First-principles data

With MACE-MPA-0 (machine-learned potential), we obtain for Cd5S3Se2 in R-3m a volume of 22 Å³/atom. Calculations on In2Al5 in C2/m (+0.5% biaxial strain in the (100) plane) with DFT-LDA yield a volume of 19 Å³/atom. Calculations on trigonal La2ScIn9 in No. 164 with SevenNet-l3i5 (machine-learned potential) (remark: without LO-TO splitting) yield a highest zone-center phonon frequency of 124 cm-1. With SCAN, we obtain for monoclinic GaAlNP in No. 8 ((001) biaxial strain, ε = +1.6%) a calculated band gap of 0.6 eV. Calculations on trigonal ScYAl2O6 in No. 164 with DFT (PBE) yield a formation energy of -3.2 eV/atom. With DFT-LDA, we obtain for PbSiF6 in R-3 a calculated band gap of 5.6 eV. With PBE+U, we obtain for tetragonal Li2FeZrF8 in No. 82 a formation energy of -3.4 eV/atom. Calculations on B2 GaNi in No. 221 with PET-MAD-S 1.6 (machine-learned potential) (remark: without LO-TO splitting) yield a highest zone-center phonon frequency of 213 cm-1.